Computed values

a 6-atom Pt cluster on bare AlN(10-10), unreacted with the surface by HSE06+D3(BJ)//r²SCAN+rVV10 (remark: the same calculation in r2SCAN+rVV10 missed its lab check; a larger cell may hold a lower, longer shape) → energy of the heaped or upright form less the flat-lying form 0.14 eV
the gas-phase dissociation tBuNHNH2 → (CH3)3CNNH2 + H, parent molecule: tert-butylhydrazine by r²SCAN-D4//ωB97X-D3(BJ) (remark: not checked against measurements) → energy required to break the bond at T = 0 K 3.13 eV
elementary step CH₃CH(CH₃)OH* + * → CH₃CH(CH₂)OH* + H* on Ni(111) by optB88-vdW//rev-vdW-DF2 (remark: the same calculation in rev-vdW-DF2 missed its lab check) → ETS − EIS, with the adsorbed reactant as initial state 0.91 eV, transition-state energy relative to the gas-phase reactant 0.10 eV
monoclinic P21/c Hf₀.₅Zr₀.₅O₂ with 3.12% cation-site Ca doping and 1.56% of O sites vacant for charge compensation, εxx = εyy = -2% referred to the polar phase's (001) plane, this phase's own lowest-energy orientation, one SQS realization, Zr₁₆Hf₁₅CaO₆₃ by r²SCAN+rVV10 → average Z*_Born(Ca) 2.57 e, average Z*_Born(Hf) 5.16 e, average Z*_Born(Zr) 5.24 e, average Z*_Born(O) -2.60 e
amorphous In-Ga-Zn oxide (In:Ga:Zn = 2:1:1), O atom (bonded to 1 In, 1 Ga and 2 Zn; 2.75 Å from the defect) at interstitial H (charge -1; as H on metal; nearest metals Zn at 1.6 Å, Zn at 1.7 Å, In at 2.6 Å, Ga at 2.9 Å and Zn at 3.2 Å) by DFT-r2SCAN (remark: such values missed their lab check; a learned potential made the glass; usually not the lowest form at this charge; includes a lasting rearrangement of the glass; the sign means little, as η is near 1) → ¹⁷O quadrupole coupling constant (C_Q) -1.87 MHz, quadrupole asymmetry parameter η 0.94
Br–Au pair (neutral atoms, isolated), energies in the center-of-mass system, collision at zero impact parameter, lowest state found by scalar-relativistic CCSD(T) (remark: not checked against measurements) → r_min at 1 eV 1.859 Å, r_min at 3 eV 1.783 Å, r_min at 10 eV 1.629 Å, r_min at 30 eV 1.427 Å, r_min at 100 eV 1.173 Å, r_min at 300 eV 0.943 Å
asymmetric 96° grain boundary (1 -13 4)/(-1 5 5) in C49 ZrSi2 by PBEsol + Landauer transport (remark: the same calculation in r2SCAN missed its lab check on pure metals' clean boundaries; may not be converged) → resistance–area product (RA) 3.22 fΩ m², average reflection probability R for electrons incident from the (1 1̄3 4) grain 50.6 %, average reflection probability R for electrons incident from the (1̄ 5 5) grain 55.3 %, G/A (Landauer) 0.1647 ×10¹⁵ S/m²
hP12-WB2 (P63/mmc) by optB88-vdW//rev-vdW-DF2 (remark: not checked against measurements) → enthalpy of formation at 298 K (harmonic approximation) -0.305 eV per atom
BCl3 adsorbed on fluorinated β-Ga2O3(010), with 2.9 terminal F and 8.7 bridging F per nm², coverage 0.73 per nm², intact by r²SCAN+rVV10 (remark: the surface is metastable, as it has a lower form) → adsorption-induced deformation energy of the surface 1.32 eV, deformation energy of the adsorbate 1.51 eV, ΔE_int of the deformed adsorbate and slab -4.39 eV, nonlocal dispersion contribution to the adsorption energy -0.37 eV, change in zero-point energy upon adsorption 0.04 eV, highest adsorbate harmonic frequency 974 cm-1
the gas-phase dissociative electron attachment e⁻ + SnEtCl → SnCl + C2H5⁻ by PBE0-D3(BJ)//ωB97X-D3(BJ) (remark: not checked against measurements) → thermodynamic threshold (T = 0 K) 2.48 eV
SiH2(NMe2)2 adsorbed on hydroxylated α-Al2O3(0001), with 15.3 bridging OH per nm², molecular adsorption, coverage 0.73 nm⁻² by HSE06-D3//r²SCAN+rVV10 (remark: not checked against measurements) → adsorption energy, negative when adsorption is favourable -0.75 eV
gaseous Ta(acac)(OMe)4, from the crystal with space group Pbca, 8 formula units per primitive cell by rev-vdW-DF2 → total dipole moment μ_tot 4.75 D, average tantalum–oxygen bond length 1.995 Å
reaction AlH2(Me-amd)* → AlH(Me-amd)* + H* on Rh(111), Me-amd: N,N'-dimethylacetamidinate by rev-vdW-DF2 (remark: this method missed its lab check; the path may not begin at the reactant's pose; no saddle was found on the path) → apparent activation energy along the proposed path, relative to the reactant in the gas phase -3.65 eV
organosilicate glass (SiCOH) with 25% of the bridging O atoms replaced by CH₂ (Si₃₂C₁₆O₄₈H₃₂ supercell), one H2 molecule by r²SCAN+rVV10 (remark: not checked against measurements; the glass is a bond-switching model) → incorporation energy at the lowest-energy site (relative to the isolated gas species, negative if bound, median of 5 supercells) -0.12 eV, dissolution energy at the most favorable site including zero-point energy (referenced to the free gas, negative for binding, median across 5 cells) -0.06 eV
(O₂)_i in amorphous In–Ga–Zn–O (In:Ga:Zn = 10:1:1) by DFT-r2SCAN (remark: a learned potential made the glass; not checked against measurements, and a related check on crystals missed) → standard deviation of the (0/-2) charge transition level across sites adjacent to voids 0.19 eV, standard deviation of the (0/-1) charge transition level across sites adjacent to voids 0.12 eV, standard deviation of the (-1/-2) charge transition level across sites adjacent to voids 0.33 eV
amorphous In-Ga-Zn oxide (In:Ga:Zn = 5:1:6), Ga atom (with a share of the trapped electrons; neighbours O at 1.81 and 1.87 Å; nearest metal In at 2.80 Å; 2.3 Å from the defect) at an O vacancy holding one H (charge -1; as H on metal; the missing O was bonded to 1 In, 1 Ga and 2 Zn; nearest metals Zn at 2.0 Å, In at 2.1 Å, Zn at 2.3 Å, Ga at 2.4 Å and Zn at 2.9 Å) by DFT-r2SCAN (remark: a learned potential made the glass; it may ionize in a larger cell; metals trap two of the electrons, and in HSE06 such forms are almost never as stable as charge +1) → number of s electrons gained within the atom's sphere on introducing the defect 0.23
substitutional Sn impurity at a lattice site 4.6 Å beneath the (101̄0) surface of Ru by RPBE on rescaled rev-vdW-DF2 geometries (remark: the same calculation in rev-vdW-DF2 missed its lab check on pure metals) → energy to substitute tin for ruthenium, with solid α-tin and solid ruthenium as reservoirs 0.85 eV
In-Ga-Zn oxide (amorphous, 2:1:2 metal atomic ratio), O atom (of a hydroxyl; neighbours Zn at 2.04 Å (which has 4 O), In at 2.23 Å (5 O), In at 2.41 Å (4 O); H at 0.984 Å; 0.98 Å from the defect) at interstitial H (charge -1; as a hydroxyl; nearest metals Zn at 2.6 Å, In at 2.7 Å, In at 2.7 Å, Zn at 2.9 Å and In at 2.9 Å) by HSE06 on r²SCAN geometries (remark: such values missed their lab check; a learned potential made the glass; it may ionize in a larger cell; metals trap two of the electrons, and in HSE06 such forms are almost never as stable as charge +1) → ¹⁷O quadrupole coupling constant (C_Q) -5.72 MHz, quadrupole asymmetry parameter η 0.30
adsorbed CH₃I on Mo(110) by r²SCAN+rVV10//rev-vdW-DF2 (remark: the same calculation in rev-vdW-DF2 missed its lab check on binding energies) → adsorption free energy in the harmonic approximation at 200 °C and 10 Pa -0.31 eV, adsorption free energy in the harmonic approximation at 300 °C and 10 Pa -0.08 eV, adsorption free energy in the harmonic approximation at 400 °C and 10 Pa 0.14 eV
the reaction Al(N(CH3)2)Br* → AlBr* + N(CH3)2* on Al-terminated Al3Ta(110) by r²SCAN+rVV10//rev-vdW-DF2 (remark: the same calculation in rev-vdW-DF2 missed its lab check) → ETS − EIS, with the adsorbed reactant as initial state 1.26 eV
amorphous SiO₂ with a methylated surface, used as a model of SiOCH, having 2.8 Si-CH₃ and 1.4 OH per square nanometer, methoxo(methyl)bis(methylcyclopentadienyl)hafnium adsorbed, in-plane cell area 1.45 nm² by r²SCAN+rVV10 (remark: not checked against measurements; one patch of a glass that a learned potential made; the slab may have a lower form) → molecular adsorption energy (negative if bound) -1.08 eV
CuAu-I ordered In₀.₅Ga₀.₅As, Nb replacing Ga (Nb_Ga), total magnetization (μB): 1 for q = +1, 2 for q = 0 by HISS (remark: this method missed its lab check) → (+/0) thermodynamic transition level above the valence band edge 0.35 eV, (+/0) thermodynamic transition level below the conduction band edge 0.60 eV
free-standing monolayer BiOCl by rev-vdW-DF2 → calculated energy band gap 2.75 eV
adsorbed SiCl₄ on Cu(111) by rev-vdW-DF2 (remark: this method missed its lab check on binding energies) → adsorption free energy in the harmonic approximation at 200 °C and 10 Pa 0.79 eV, adsorption free energy in the harmonic approximation at 300 °C and 10 Pa 1.02 eV, adsorption free energy in the harmonic approximation at 400 °C and 10 Pa 1.24 eV